r2SCAN meta-GGA predicts that monoclinic Ba2Sr2Pd3 [#12] has an elastic constant C46 of -2.4 GPa.
r2SCAN meta-GGA predicts that BiNb3O9 [P21/m] has an elastic constant C11 of 239 GPa, an elastic constant C12 of 49.5 GPa, an elastic constant C13 of 103 GPa, an elastic constant C22 of 295 GPa, an elastic constant C23 of 22.9 GPa and an elastic constant C33 of 189 GPa.
r2SCAN meta-GGA predicts that HfCoGe2 [P4/nmm] has an elastic constant C11 of 208 GPa, an elastic constant C12 of 74.1 GPa, an elastic constant C13 of 102 GPa, an elastic constant C33 of 196 GPa, an elastic constant C44 of 93.0 GPa and an elastic constant C66 of 102 GPa.
r2SCAN meta-GGA gives trigonal SrHf(AsO4)2 [#147] an elastic constant C11 of 71.9 GPa, an elastic constant C12 of -5.0 GPa, an elastic constant C13 of 43.1 GPa, an elastic constant C33 of 98.7 GPa, an elastic constant C44 of 43.0 GPa and an elastic constant C14 of 15.8 GPa.
r2SCAN meta-GGA predicts that monoclinic La2Zn2Al [#12] has an elastic constant C46 of 3.2 GPa.
r2SCAN meta-GGA predicts that orthorhombic Er5Ni2In4 [#55] has an elastic constant C11 of 121 GPa, an elastic constant C12 of 46.1 GPa, an elastic constant C13 of 60.8 GPa, an elastic constant C22 of 141 GPa, an elastic constant C23 of 53.6 GPa and an elastic constant C33 of 102 GPa.
r2SCAN meta-GGA gives hexagonal HoCuPb [#194] an elastic constant C11 of 154 GPa, an elastic constant C12 of 75.0 GPa, an elastic constant C13 of 48.6 GPa, an elastic constant C33 of 88.3 GPa and an elastic constant C44 of 50.1 GPa.
r2SCAN+rVV10 predicts that Ba3Bi [P21/m] has an elastic constant C44 of 13.4 GPa, an elastic constant C55 of 5.4 GPa, an elastic constant C66 of 7.6 GPa, an elastic constant C15 of 2.7 GPa, an elastic constant C25 of -0.4 GPa and an elastic constant C35 of 0.5 GPa.
r2SCAN meta-GGA gives monoclinic Rb2Se2O7 [#15] an elastic constant C46 of -2.2 GPa.
r2SCAN meta-GGA predicts that monoclinic CoTi2S4 [#12] has an elastic constant C46 of -12.5 GPa.
r2SCAN+rVV10 gives monoclinic ZnGe2F6 [#15] (remark: elastically unstable) an elastic constant C44 of 4.2 GPa, an elastic constant C55 of 5.0 GPa, an elastic constant C66 of -8.7 GPa, an elastic constant C15 of -3.3 GPa, an elastic constant C25 of -3.0 GPa and an elastic constant C35 of 3.9 GPa.
r2SCAN meta-GGA gives cubic Cu3Ru4O12 [#204] an elastic constant C11 of 451 GPa, an elastic constant C12 of 136 GPa and an elastic constant C44 of 84.7 GPa.